GaAs0.5Sb0.5/CdS on InP(110) by HSE06 with spin–orbit coupling (remark: this method failed a lab check: barrier for electrons) → electron barrier from the first layer into the second -0.438 eV
CdxMg1−xTe (x = 0.0625)/CdxMg1−xTe (x = 0.5625) heterostructure, strained to CdTe (001) by HSE06 with spin–orbit coupling → electron barrier from the first layer into the second -0.494 eV, hole barrier from the first layer into the second -0.333 eV, calculated first layer's gap 2.767 eV, calculated second layer's gap 1.941 eV